Crystal; Space group; Case; Functional; Average DOS within approximately ±0.4 eV of the Fermi level [states/eV per atom]
parkerite-type Bi2Rh3Se2; -; Cl_{Se}, 1/8 substitution; r²SCAN; 0.453
CuPd2As; Fm-3m; -; r2SCAN+SOC; 0.395